bilayer of H-MoSTe (S-Mo-Te from the bottom) on H-MoSTe (Te-Mo-S from the bottom) in AbA BcB stacking, stacking sequence read from the bottom up, capital letters denote anions
functional: r²SCAN+rVV10
remark: not checked against measurements
interlayer electron transfer (bottom to top): 2.65 ×10¹² cm⁻²